Compound & System & Functional & Remark & Quadrupole coupling C_Q of ¹⁷O [MHz] & Field-gradient asymmetry η \\
\hline
low-density amorphous InGaZnO$_{4}$ (4.75 g/cm³) & O atom (bonded to 2 In, 1 Ga and 1 Zn at 1.87 to 2.39 Å), quenched structure 7, no defects & DFT (r2SCAN) & such values missed their lab check; a learned potential made the glass & 4.32 & 0.50 \\